Pt13In9 (C2/m) by r²SCAN → enthalpy of formation -0.5 eV atom⁻¹
CaAg (Pm-3m, No. 221) by r²SCAN → mean Bader atomic volume of calcium 15.1 Å³, mean Bader atomic volume of silver 35.0 Å³
Rb2KHgF6 (P-1, No. 2) by r²SCAN → hole effective mass perpendicular to the ac plane 1.2 mₑ
V2WBr12 (C2/m) by r²SCAN+U+rVV10 → elastic modulus c11 38.8 GPa, elastic modulus c12 11.8 GPa, elastic modulus c13 6.6 GPa, elastic modulus c22 41.1 GPa, elastic modulus c23 5.8 GPa, elastic modulus c33 29.1 GPa
LaYAl2 (Amm2, No. 38) by r²SCAN → μ_La 0.05 μB, μ_Y 0.06 μB
MgRuSn (Imma, No. 74) by r²SCAN → mean Bader atomic volume of magnesium 6.8 Å³, mean Bader atomic volume of ruthenium 26.7 Å³, mean Bader atomic volume of tin 26.9 Å³
Ni9AlB8 (Cmcm) by r²SCAN → mean Bader atomic volume of nickel 10.1 Å³, mean Bader atomic volume of aluminum 6.8 Å³, mean Bader atomic volume of boron 6.8 Å³
Th4Sb3N4 (Amm2, No. 38), 121Sb Mössbauer spectroscopy by r²SCAN → mean isomer shift δ with respect to InSb -0.75 mm/s